Computed values

[PBEsol ΔSCF on r2SCAN+rVV10 geometries] O-covered Ir(111) (0.25 ML, fcc sites, 2×2), N atom (bonded to 2 C and Al; one of 3 alike) of intact adsorbed Al(NMe2)3, surface coverage 0.98 nm⁻² (remark: its lab check passed, but had no case like this): N 1s core-level binding energy relative to EF (calibrated against one experimental peak) = 397.89 eV
[HSE06-D3(BJ)//r2SCAN+rVV10] H/Si(001)-(2×1), H-covered everywhere but the reaction site, reaction Si2Cl6(g) → SiCl3* + SiCl3* (dissociative adsorption) at neighbouring atoms of two dimers in one row (bare Si and bare Si), slab model with a 2.36 nm² lateral cell (remark: not checked against measurements): energy change on going from the separated reactants to the product = -3.36 eV
[r²SCAN] cuprite (Cu2O), Zn-vacancy pair (ZnCu–VO), charge +1, atom: Cu with 1 O at 1.93 Å, 2 Cu at 2.42 to 2.43 Å and 1 Zn at 2.48 Å, 1.5 Å from the defect: net Bader charge on Cu in the ground state = 0.26 e, Cu Bader charge variation ΔQ with respect to the perfect lattice = -0.29 e
[r2SCAN molecular dynamics] clean Mo(110), one impact of a neutral 35 eV Ar atom, arriving at 90° to the surface plane, directed at a point 0.1 Å from the highest molybdenum atom, line of approach 0.10 Å from top Mo and 1.47 Å from Mo 2.1 Å down from the top, target at 0 K, depths beneath the host's outermost atom, negative toward the vacuum (remark: one trajectory, not a mean): total kinetic energy of the slab atoms after 34.5 fs = 23.07 eV, total kinetic energy of the slab atoms after 44.6 fs = 15.87 eV, total kinetic energy of the slab atoms after 54.7 fs = 16.04 eV, total kinetic energy of the slab atoms after 64.8 fs = 15.18 eV, total kinetic energy of the slab atoms after 107.4 fs = 7.20 eV, total kinetic energy of the slab atoms after 695.7 fs = 5.34 eV